First-principles data

NaCl-type americium phosphide(110) surface, 8.0 Å film
functional: PBEsol
surface energy: 1.41 J/m²

orthorhombic Zr3CAs(110) surface (space group Cmcm, No. 63), 10.0 Å film
functional: HSE06
remark: doubtful: it includes the strain energy of another functional's geometry
surface energy: 2.34 J/m²